First-principles data

Calculations on a surface O atom (bonded to Ga and In, and to Al of the adsorbate; 1.2 Å below the adsorbate-free surface's top heavy atom) beside the adsorbed product of the step O-AlMe2* + H2O → O-AlMe(OH)* + CH4 (earlier: AlMe3 monomer binds at O-H and loses Me as CH4) on amorphous InGaZnO$_{4}$ with 6.9 OH groups/nm² (adsorbate coverage of 0.86 per nm²) with r2SCAN on r2SCAN+rVV10 geometries (remark: one small patch, and a learned potential made the glass; the surface is metastable, as it has a lower form; the product may have lower forms) yield a ground-state partial charge on O from Bader analysis of -1.40 e and a QTAIM charge of O in the presence of the core hole, including the hole's charge of -0.83 e.

With LAK on r2SCAN geometries, we obtain for an O atom (bonded to 3 In; 3.03 Å from the defect) at an O vacancy holding one H (charge -1; as H on metal; the missing O was bonded to 2 In, 1 Ga and 1 Zn; nearest metals Ga at 2.1 Å, In at 2.1 Å, Zn at 2.4 Å, In at 2.5 Å and In at 3.6 Å) in amorphous In-Ga-Zn oxide (In:Ga:Zn = 3:2:1) (remark: such values missed their lab check; a learned potential made the glass; metals trap two of the electrons, and in HSE06 such forms are almost never as stable as charge +1; includes a lasting rearrangement of the glass) a ¹⁷O quadrupolar coupling constant C_Q of 3.49 MHz.

With PBEsol, we obtain for the Ruddlesden-Popper phase Sr$_{3}$Ti$_{2}$O$_{7}$ with 2 Zr substituted for Ti in a cell of 2 formula units (lowest arrangement found, stress-free, space group P21, the ideal Ruddlesden-Popper cell's axes a ≤ b, single domain at 0 K and fixed strain) (remark: the same calculation in r2SCAN+rVV10 missed its lab check; functionals disagree on whether it's polar) a differential permittivity along b averaged over fields from −1 to +1 MV/cm of 75.3, an induced polarization along b at 1 MV/cm (stiffer sense) of 5.92 μC/cm2, an energy storage density at 1 MV/cm along b, in the stiffer direction of 2.87 J/cm³, an induced polarization along b at 1 MV/cm for the field polarity with the larger response of 7.24 μC/cm2 and an energy stored per unit volume in a 1 MV/cm field along the softer of the ±b directions of 2.95 J/cm³.

With PBE0-D3(BJ)//ωB97X-D3(BJ), we obtain for the gas-phase dissociative ionization e⁻ + SiH2FI → SiHFI⁺ + H + 2 e⁻ (remark: not checked against measurements) a thermodynamic threshold (T = 0 K) of 11.49 eV.